First-principles data

At the r²SCAN level, diffusion of W along the Σ9 (221)[1-10] symmetric tilt grain boundary of fcc Rh (remark: this method missed its lab check) shows a segregation energy from the energetically most favorable site in bulk rhodium (negative if exothermic) of -0.17 eV.